Simulation summary

According to r2SCAN meta-GGA, Rb2AgBiF6 (space group P21/c) has a field gradient Vzz (Rb) of -2.40 ×10²¹ V/m², a field gradient's asymmetry (Rb) of 0.49, a quadrupole coupling size (Rb) of 7.76 MHz, a highest NQR line (Rb) of 4.03 MHz, a field gradient Vzz (Ag) of -1.17 ×10²¹ V/m² and a field gradient's asymmetry (Ag) of 0.35.
At the r2SCAN meta-GGA level, Mg3Cu4Al2 (space group C2/m) shows a mean Bader charge (Mg) of 1.56 e, a mean Bader charge (Cu) of -1.69 e and a mean Bader charge (Al) of 1.04 e.
At the r2SCAN meta-GGA level, Y2CP (space group P1) shows a formation energy of -1.09 eV per atom.
According to r2SCAN meta-GGA, PtAu3Sn6 (space group P21/c) has a resistivity times mean free path along worst axis of 24.2 ×10⁻¹⁶ Ω m².
According to r2SCAN shifted to the HSE06 gap, BaCuP (space group P-6m2) has a calculated onset above band gap of 1.23 eV, an onset of direct absorption at 10 per μm of 2.11 eV, a direct absorption at 589 nm of 9.7 per μm and an efficiency of an ideal solar cell 0.5 μm thick by direct absorption of 5.9 %.
At the r2SCAN meta-GGA level, La2Bi2O7 (space group P21) shows a formation energy of -2.29 eV per atom.
At the r2SCAN meta-GGA level, Ba4Ru3O10 (space group I4/mmm) shows a magnetisation of 0.31 T and a spin polarisation at Fermi level of -81 %.
At the r2SCAN meta-GGA level, MoFeGe (space group F-43m) shows a bulk modulus of 219 GPa.